Calculated properties

When an O atom (bonded to 3 In and 1 Zn; 3.22 Å from the defect) at interstitial H (charge +1; as a hydroxyl; nearest metals Ga at 2.5 Å, Ga at 2.5 Å, In at 2.7 Å, In at 2.7 Å and In at 3.0 Å) in melt-quenched amorphous InGaZnO₄ (quench rate 3 K/ps) is calculated with r²SCAN (remark: not checked against measurements; a learned potential made the glass; without the cell's charged background, about 0.2 eV higher per unit of positive charge; with the core hole its sign may differ), the initial-state contribution to the O 1s binding energy shift from the average over O atoms in the defect-free film is 0.50 eV and the initial-state chemical shift of the O 1s XPS binding energy from the same atom's defect-free value is 0.05 eV.